Compound, System, Theory, Remark, Initial-state contribution to the Ga 1s binding energy shift from the average over Ga atoms in the defect-free film [eV], Initial-state Ga 1s core-level shift (CLS) from the same atom's binding energy in the pristine structure [eV]
amorphous In-Ga-Zn oxide (In:Ga:Zn = 5:1:6), "Ga atom (bonded to 4 O; 3.90 Å from the defect) at an O vacancy (charge 0; the missing O was bonded to 1 In and 3 Zn; nearest metals In at 1.8 Å, Zn at 1.9 Å, Zn at 2.1 Å, Zn at 2.7 Å and Zn at 3.7 Å)", r²SCAN, not checked against measurements; a learned potential made the glass; with the core hole its sign may differ, -0.09, 0.13
a-InGaZnO (In:Ga:Zn = 2:3:1), "Ga atom (bonded to 5 O; 2.39 Å from the defect) at interstitial H (charge +1; as a hydroxyl; nearest metals Ga at 2.4 Å, Ga at 2.5 Å, Ga at 2.9 Å, Ga at 2.9 Å and In at 3.4 Å)", r²SCAN, "not checked against measurements; a learned potential made the glass; without the cell's charged background, about 0.2 eV higher per unit of positive charge; with the core hole its sign may differ", -0.06, 0.14
a-InGaZnO (In:Ga:Zn = 1:2:1), "Ga atom (bonded to 5 O; 2.99 Å from the defect) at interstitial H (charge -1; as a hydroxyl; nearest metals In at 2.6 Å, In at 2.6 Å, Ga at 2.7 Å, Ga at 2.8 Å and Ga at 3.0 Å)", r²SCAN, "not checked against measurements; a learned potential made the glass; metals trap two of the electrons, and in HSE06 such forms are almost never as stable as charge +1; includes a lasting rearrangement of the glass; without the cell's charged background, about 0.2 eV higher per unit of positive charge; with the core hole its sign may differ", 0.04, 0.54
amorphous indium-gallium oxide (1:1 In:Ga), "Ga atom (bonded to 5 O; 3.98 Å from the defect) at an O vacancy (charge +2; the missing O was bonded to 3 In; nearest metals In at 2.7 Å, In at 2.7 Å, Ga at 2.8 Å, In at 2.9 Å and In at 3.2 Å)", r²SCAN, "not checked against measurements; a learned potential made the glass; without the cell's charged background, about 0.2 eV higher per unit of positive charge; with the core hole its sign may differ", 0.25, 0.11